Computed values

According to transition-state theory with Eckart tunneling on ωB97M-V//ωB97X-D3(BJ), the gas-phase protolysis Ti(N(CH3)2)2Cl2 + CH3OH → Ti(N(CH3)2)2(CH3O)Cl + HCl (remark: this method missed its lab check on rates) has a log₁₀ reaction probability per collision (100 °C, high-pressure limit) of -7.8, a log₁₀ reaction probability per collision (200 °C, high-pressure limit) of -7.4, a log₁₀ reaction probability per collision (300 °C, high-pressure limit) of -7.1 and a log₁₀ reaction probability per collision (400 °C, high-pressure limit) of -6.8.

According to transition-state theory with Eckart tunneling on ωB97M-V//ωB97X-D3(BJ), the gas-phase abstraction Ru(acac)2(CO)2 + CH3 → Ru(CH3C(O)CHC(CH2)O)(acac)(CO)2 + CH4 (acac: acetylacetonate) (remark: not checked against measurements) has a log₁₀ reaction probability per collision (100 °C, high-pressure limit) of -8.9, a log₁₀ reaction probability per collision (200 °C, high-pressure limit) of -8.1, a log₁₀ reaction probability per collision (300 °C, high-pressure limit) of -7.5 and a log₁₀ reaction probability per collision (400 °C, high-pressure limit) of -7.0.

According to transition-state theory with Eckart tunneling on ωB97M-V//ωB97X-D3(BJ), the gas-phase ligand exchange MoH2(EtCp)2 + AlH3 → MoH3(EtCp) + AlH2(EtCp) (remark: not checked against measurements; in ωB97M-V at 300 °C it's limited by the products' separation, so only an upper bound; needs a change of spin, so may be far slower) has a log_10(reactive collisions/total collisions) at 100 °C for the triplet path in the high-P limit of -28.3, a log_10(reactive collisions/total collisions) at 200 °C for the triplet path in the high-P limit of -21.3, a log_10(reactive collisions/total collisions) at 300 °C for the triplet path in the high-P limit of -16.7 and a log_10(reactive collisions/total collisions) at 400 °C for the triplet path in the high-P limit of -13.5.

According to transition-state theory with Eckart tunneling on ωB97M-V//ωB97X-D3(BJ), Ir(hfac)(CO) + CH3CH2I → Ir(C2H5)(hfac)I(CO) (gas phase, oxidative addition) (hfac: hexafluoroacetylacetonate) (remark: this method missed its lab check on rates; overstated, as the saddle lies below the reactants; may be far slower at low pressure; backside and radical paths weren't searched) has a log₁₀ reaction probability per collision (100 °C, high-pressure limit) of 0.0, a log₁₀ reaction probability per collision (200 °C, high-pressure limit) of -0.1, a log₁₀ reaction probability per collision (300 °C, high-pressure limit) of -0.6 and a log₁₀ reaction probability per collision (400 °C, high-pressure limit) of -1.4.

At the transition-state theory with Eckart tunneling on ωB97M-V//ωB97X-D3(BJ) level, the gas-phase abstraction MoH2(EtCp)2 + H → MoH2(cyclo[C(CHCH3)CHCHCHCH])(EtCp) + H2 (remark: not checked against measurements) shows a log₁₀ reaction probability per collision (100 °C, high-pressure limit) of -5.8, a log₁₀ reaction probability per collision (200 °C, high-pressure limit) of -5.1, a log₁₀ reaction probability per collision (300 °C, high-pressure limit) of -4.6 and a log₁₀ reaction probability per collision (400 °C, high-pressure limit) of -4.3.

According to transition-state theory with Eckart tunneling on ωB97M-V//ωB97X-D3(BJ), the gas-phase ligand exchange Pt(MeCp)(CH3)3 + SiCl4 → Pt(MeCp)(CH3)2Cl + SiCl3CH3 (remark: not checked against measurements; part of the path wasn't followed, so the barrier may be higher) has a log₁₀ reaction probability per collision (100 °C, high-pressure limit) of -29.7, a log₁₀ reaction probability per collision (200 °C, high-pressure limit) of -24.8, a log₁₀ reaction probability per collision (300 °C, high-pressure limit) of -21.5 and a log₁₀ reaction probability per collision (400 °C, high-pressure limit) of -19.2.

At the transition-state theory with Eckart tunneling on ωB97M-V//ωB97X-D3(BJ) level, the gas-phase protolysis of SiH2(CH3)(N(CH3)2) by H2 to SiH3N(CH3)2 + CH4 (remark: this method missed its lab check on rates) shows a log₁₀ reaction probability per collision (100 °C, high-pressure limit) of -41.2, a log₁₀ reaction probability per collision (200 °C, high-pressure limit) of -33.5, a log₁₀ reaction probability per collision (300 °C, high-pressure limit) of -28.4 and a log₁₀ reaction probability per collision (400 °C, high-pressure limit) of -24.8.

According to transition-state theory with Eckart tunneling on ωB97M-V//ωB97X-D3(BJ), the gas-phase reaction Si(CH3)3(OCH3) + CH3OH → Si(CH3)2(OCH3)2 + CH4 (remark: this method missed its lab check on rates) has a log₁₀ reaction probability per collision (100 °C, high-pressure limit) of -28.4, a log₁₀ reaction probability per collision (200 °C, high-pressure limit) of -23.7, a log₁₀ reaction probability per collision (300 °C, high-pressure limit) of -20.6 and a log₁₀ reaction probability per collision (400 °C, high-pressure limit) of -18.3.

At the transition-state theory with Eckart tunneling on ωB97M-V//ωB97X-D3(BJ) level, the gas-phase protolysis MgCp2 + HI → MgCpI + CpH (remark: this method missed its lab check on rates) shows a log₁₀ reaction probability per collision (100 °C, high-pressure limit) of -8.6, a log₁₀ reaction probability per collision (200 °C, high-pressure limit) of -7.5, a log₁₀ reaction probability per collision (300 °C, high-pressure limit) of -6.7 and a log₁₀ reaction probability per collision (400 °C, high-pressure limit) of -6.2.

At the transition-state theory with Eckart tunneling on ωB97M-V//ωB97X-D3(BJ) level, the gas-phase reaction IrH(PF3)4 + HCl → IrCl(PF3)4 + H2 (remark: this method missed its lab check on rates; a lower saddle may exist) shows a log₁₀ reaction probability per collision (100 °C, high-pressure limit) of -29.5, a log₁₀ reaction probability per collision (200 °C, high-pressure limit) of -24.0, a log₁₀ reaction probability per collision (300 °C, high-pressure limit) of -20.5 and a log₁₀ reaction probability per collision (400 °C, high-pressure limit) of -17.9.

At the transition-state theory with Eckart tunneling on ωB97M-V//ωB97X-D3(BJ) level, the gas-phase reaction Ru(CH2CHCH2)2(cod) + SiH4 → Ru(CH2CHCH2)(SiH3)(cod) + CH3CHCH2 (cod: 1,5-cyclooctadiene) (remark: not checked against measurements; part of the path wasn't followed, so the barrier may be higher) shows a log₁₀ reaction probability per collision (100 °C, high-pressure limit) of -14.0, a log₁₀ reaction probability per collision (200 °C, high-pressure limit) of -11.8, a log₁₀ reaction probability per collision (300 °C, high-pressure limit) of -10.3 and a log₁₀ reaction probability per collision (400 °C, high-pressure limit) of -9.3.

According to transition-state theory with Eckart tunneling on ωB97M-V//ωB97X-D3(BJ), the gas-phase abstraction Ti(CH3)2Cp2 + H → Ti(CH2)(CH3)Cp2 + H2 (remark: not checked against measurements) has a log₁₀ reaction probability per collision (100 °C, high-pressure limit) of -5.0, a log₁₀ reaction probability per collision (200 °C, high-pressure limit) of -4.5, a log₁₀ reaction probability per collision (300 °C, high-pressure limit) of -4.1 and a log₁₀ reaction probability per collision (400 °C, high-pressure limit) of -3.8.

At the transition-state theory with Eckart tunneling on ωB97M-V//ωB97X-D3(BJ) level, the gas-phase reaction GaHF2 + H2 → GaH2F + HF (remark: this method missed its lab check on rates) shows a log₁₀ reaction probability per collision (100 °C, high-pressure limit) of -17.3, a log₁₀ reaction probability per collision (200 °C, high-pressure limit) of -14.3, a log₁₀ reaction probability per collision (300 °C, high-pressure limit) of -12.4 and a log₁₀ reaction probability per collision (400 °C, high-pressure limit) of -11.0.

At the transition-state theory with Eckart tunneling on ωB97M-V//ωB97X-D3(BJ) level, the gas-phase ligand exchange GeH4 + SiCl4 → GeH3Cl + SiHCl3 (remark: not checked against measurements) shows a log₁₀ reaction probability per collision (100 °C, high-pressure limit) of -31.9, a log₁₀ reaction probability per collision (200 °C, high-pressure limit) of -25.9, a log₁₀ reaction probability per collision (300 °C, high-pressure limit) of -22.0 and a log₁₀ reaction probability per collision (400 °C, high-pressure limit) of -19.2.

At the transition-state theory with Eckart tunneling on ωB97M-V//ωB97X-D3(BJ) level, the gas-phase insertion Pt(MeCp)(CH3)3 + SiF2 → Pt(SiF2CH3)(MeCp)(CH3)2 (remark: this method missed its lab check on rates; a far lower saddle may exist; may be far slower at low pressure) shows a log₁₀ reaction probability per collision (100 °C, high-pressure limit) of -23.5, a log₁₀ reaction probability per collision (200 °C, high-pressure limit) of -19.8, a log₁₀ reaction probability per collision (300 °C, high-pressure limit) of -17.3 and a log₁₀ reaction probability per collision (400 °C, high-pressure limit) of -15.6.

According to transition-state theory with Eckart tunneling on ωB97M-V//ωB97X-D3(BJ), the gas-phase protolysis MoO2(acac)2 + HI → MoO2(acac)I + Hacac (Hacac: acetylacetone (enol), acac: acetylacetonate) (remark: this method missed its lab check on rates) has a log₁₀ reaction probability per collision (100 °C, high-pressure limit) of -12.6, a log₁₀ reaction probability per collision (200 °C, high-pressure limit) of -10.9, a log₁₀ reaction probability per collision (300 °C, high-pressure limit) of -9.9 and a log₁₀ reaction probability per collision (400 °C, high-pressure limit) of -9.1.